Q: What does LAK on r2SCAN geometries give for an O atom (bonded to 2 In and 1 Ga; 2.96 Å from the defect) at an O vacancy holding one H (charge +1; as H on metal; the missing O was bonded to 2 In and 1 Zn; nearest metals In at 2.1 Å, Zn at 2.5 Å, In at 2.6 Å, Zn at 2.9 Å and Zn at 3.7 Å) in amorphous InGaZnO4 of low density (4.75 g/cm³) (remark: such values missed their lab check; a learned potential made the glass)?
A: The quadrupole coupling C_Q of ¹⁷O is 5.79 MHz.